Computed values

Hf-Ta-Au compound Hf2TaAu [P4/mmm] by r2SCAN+rVV10 → density of states within about 0.4 eV of the Fermi level 0.882 states/eV per atom
BaCaZnTe3 [Cmcm], neutral Te vacancy (5-fold site), 36-atom cell by MS-PBEl → theoretical widest gap near the Fermi level 1.523 eV, theoretical gap between filled and empty levels 1.523 eV
Nb-Mo compound Nb4Mo [I4/m] by TASK → density of states within about 0.2 eV of the Fermi level 1.059 states/eV per atom
Fe-Ga-Al compound FeGa2Al6 [P-62m] by DFT-LDA → net magnetic moment 0.03 μB per atom
Fe-Ni compound Fe7Ni3 [C2/m], (100) surface plane, 12.6 Å thick film by EAM (force field) → surface energy 1.80 J/m²
As4Ga2In3Sb (010) [Cm], 6.4 Å thick film by PET-OMat-S (machine-learned potential) → surface energy 0.47 J/m²
manganese zinc oxide (Mn2ZnO6) [P-31m], (11-20) surface plane, 9.6 Å thick film by HSE → net magnetic moment 0.44 μB per atom
palladium gold tin antimonide (Pd2AuSnSb) [P3m1] by r²SCAN → lattice constant a 4.492 Å, lattice constant c 5.674 Å